Calculated properties

## CoF$_{6}$Ga (R$\bar{3}$, No. 148), +1.5% axial strain in the [0001] direction
PBEsol+DMFT results
largest lasting magnetic moment of any d shell in the paramagnetic regime: 3.820 Bohr magnetons
largest instantaneous d-shell moment m$_{inst}$: 3.842 Bohr magnetons

## AlBa$_{2}$Ir (R3m, No. 160)
LDA results
volume per atom: 33.9 Å^3/atom